Computed values

clean Cu(111), reaction HfCp(NMe2)3 → C11H22HfN3* + H* (by C-H scission; HfCp(NMe2)3 = (cyclopentadienyl)tris(dimethylamido)hafnium) at a full inhibitor layer of 1,3-dimethylimidazol-2-ylidene (bound by IMe → C5H7N2* + ½ H2; 3.4 per nm²), at a gas pressure of 10 Pa, in a 1.48 nm² simulation cell
functional: transition-state theory on r²SCAN+rVV10
remark: not checked against measurements; a product has no bond to the surface, and might desorb; the inhibitors move aside, over an unknown barrier; with estimated vibrations
log10 of the reverse rate constant in s⁻¹ (250 °C): 7.3

Ga-substituted polar orthorhombic ZrO$_{2}$ with Ga on 6.25% of cation sites and 1.56% of the O sites vacant to compensate it, (001) growth plane, +3% biaxial strain, disorder represented by a single quasi-random Zr$_{30}$Ga$_{2}$O$_{63}$ supercell
functional: r²SCAN+rVV10
remark: the polar phase is strongly distorted
effective coordination number of Ga: 4.4
mean bond length of Ga: 1.933 Å
effective coordination number of Zr: 6.2
mean bond length of Zr: 2.144 Å
effective coordination number of O: 3.1
mean bond length of O: 2.131 Å

beta-silicon nitride, Si-site Cr (Cr$_\text{Si}$), charge -1, spin 3/2, about Cs symmetry, nucleus: Si with 4 N at 1.68 to 1.75 Å, 3.01 Å from the atom with the most spin
functional: HSE06
remark: the isotropic part lacks core polarization
isotropic ²⁹Si hyperfine coupling a: -5.42 MHz
axial ²⁹Si hyperfine coupling b (A∥ = a + 2b): -0.70 MHz

clean Mo(110), reaction [C4H9S]* + MoO2(acac)2 → acac* + [C4H9S]MoO2(acac) (MoO2(acac)2 = bis(acetylacetonato)dioxomolybdenum) at a full inhibitor layer of butanethiol (bound by BuSH → C4H9S* + ½ H2; 5.9 per nm²), less one molecule per cell,, 1.54 nm² periodic slab model
functional: rev-vdW-DF2//r²SCAN+rVV10
remark: not checked against measurements; from a constrained structure, not a true saddle
transition-state energy (relative to the separated reactants): 2.10 eV
activation barrier (from the adsorbed state): 2.77 eV

bare C54-TiSi2(001), reaction Si(nPr)(OMe)3 → C6H15O3Si* + H* (by C-H scission; Si(nPr)(OMe)3 = trimethoxy(propyl)silane), 1.57 nm² cell
functional: r²SCAN+rVV10
remark: the slab has a lower form
Bader charge of the reacting Ti atom at the transition state: 1.39 e
Bader charge of the reacting Si atom at the transition state: -0.19 e
Bader charge of the reacting C atom at the transition state: -0.27 e
Bader charge of the reacting H atom at the transition state: -0.38 e

cubic BAs (boron arsenide) [No. 216], (111) CTB, twinned by rotation, not reflection, both in-plane axes shortened by 2%, boundary recurring every 36 Å
functional: r²SCAN
remark: not checked against measurements; a shift away from the gap comes only from the repetition
calculated band gap narrowing: -0.043 eV
valence band edge relative to the perfect crystal's: 0.020 eV
conduction band edge relative to the perfect crystal's: 0.063 eV

wurtzite AlN [P63mc], vacancy of N, net spin 0 μB at charge +1 and 1 μB at charge 0
functional: DD-r²SCAN
remark: such values missed their lab check
emission width at 0 K (electron capture at charge +1): 0.52 eV
emission width at 0 K (hole capture at charge 0): 0.58 eV

capture of a free electron by vapor-phase WCl$_{5}$(OH$_{2}$) with dissociation to WCl$_{5}$⁻ + H$_{2}$O
functional: B2GP-PLYP-D3(BJ)//ωB97X-D3(BJ)
remark: not checked against measurements
thermochemical threshold energy at 0 K: -2.65 eV

α-quartz SiO2(0001) with 9.7 geminal silanols per nm², ordered monolayer of the aminosilane C15H35NOSi (O-H* + R-SiMe2(NMe2) → O-SiMe2R* + HNMe2, R = 11-hydroxyundecyl), 2.44 molecules per nm², 2 per cell
functional: r²SCAN+rVV10 on rev-vdW-DF2 geometries
remark: this kind of calculation missed its lab check; such changes were mostly too negative
change in work function on coating (the step in the vacuum level, with no band bending): -1.26 eV

3C-silicon carbide [No. 216], C-site Sr (Sr$_\text{C}$), dopant-favourable growth limit, (Δμ_Sr, Δμ_C) = (-0.88, -0.41) eV with respect to the elements
functional: r²SCAN with HSE06 band edges
remark: not converged with the cell's size; not checked against measurements
formation energy with Fermi level at valence band top (charge +2): 8.52 eV
formation energy with Fermi level at valence band top (charge +1): 10.08 eV
formation energy with Fermi level in mid gap: 10.74 eV

PCl$_{3}$ adsorbed on OH-terminated amorphous Al$_{2}$O$_{3}$ (7.2 OH nm⁻²), intact molecule, surface coverage 0.90 nm^-2
functional: rev-vdW-DF2//r²SCAN+rVV10
remark: not checked against measurements; one small patch, and a learned potential made the glass; the surface is metastable, as it has a lower form; at best metastable, as a reacted form is lower in r2SCAN+rVV10
adsorption energy (negative if bound): -0.67 eV

bare Rh(111), Cl atom (in Cl2Si; bonded to Si; one of 2 alike) of reacted Si2Cl6 (split into 2 × Cl2Si (on Rh) and 2 × Cl (on Rh)), coverage 1.01 per nm²
functional: RPBE ΔSCF on r²SCAN+rVV10 geometries
remark: not checked against measurements; other products may be lower
core-level Cl 2p3/2 binding-energy shift (relative to Cl bonded to Si in gaseous Si2Cl6, after adding the adsorbate-free surface's work function): -2.46 eV

gaseous SiCl2(CH3)2, 10 Pa in N$_{2}$ diluent (100 Pa)
functional: unimolecular rate theory on ωB97M-V//PBE0-D3(BJ)
remark: this method missed its lab check on main-group rates; faster routes may be missing
log10 of the total one-step unimolecular decomposition rate in s⁻¹ (100 °C): -31.8
log10 of the total one-step unimolecular decomposition rate in s⁻¹ (200 °C): -22.1
log10 of the total one-step unimolecular decomposition rate in s⁻¹ (300 °C): -15.8
log10 of the total one-step unimolecular decomposition rate in s⁻¹ (400 °C): -11.3
temperature at which the total one-step unimolecular decomposition rate reaches 0.01 s⁻¹: 730 °C

slab model of the orthorhombic Pca21 HfO$_{2}$ (100) surface (free-standing, 6 cation layers), c is the polar axis, O adatoms bound as peroxide, 1 per 25 Å² on each surface
functional: one-shot HSE06 on r²SCAN+rVV10 orbitals and geometries
remark: this method missed its lab check; the k-mesh can miss a band edge
ionisation energy (from the bulk band edge, mean of both faces): 8.57 eV

wurtzite GaN [P63mc], As on N's site next to As on N's site, in its lowest form at each charge
functional: HSE06
remark: not checked against measurements
lowest principal value of the elastic dipole (positive if it expands the crystal) (charge 0): 41.3 eV
middle principal value of the elastic dipole (positive if it expands the crystal) (charge 0): 42.6 eV
highest principal value of the elastic dipole (positive if it expands the crystal) (charge 0): 44.9 eV

transition state of the gas-phase reaction Ru(cyclo[CHCHCHCHN])(EtCp) + C6H5OH → Ru(OC6H5)(EtCp) + cyclo[CHCHCHCHNH], singlet path; second reactant: a molecular model of a phenolic hydroxyl; surface modeled: an oxidised carbon mask, or a resist
functional: ωB97X-D3(BJ)
H-N distance (forming bond): 1.21 Å
H-N Mayer bond order (forming bond): 0.59